Computed values

According to HISS, CeSc<sub>2</sub>In<sub>3</sub> (P4/mmm, no. 123) has a computed band gap of 0.00 eV.

According to HISS+SOC, NbSnPtTe<sub>6</sub> (R3, no. 146) has a density of states within about 0.2 eV of the Fermi level of 0.350 states/eV per atom.

According to SevenNet-0 (machine-learned potential), Ti<sub>8</sub>Ir<sub>3</sub>Cu<sub>5</sub> (P4mm, no. 99) has a formation energy of -0.38 eV per atom.

At the rSCAN level, SnGe<sub>2</sub>Br<sub>6</sub> (C2/m, no. 12) shows a computed band gap of 2.13 eV.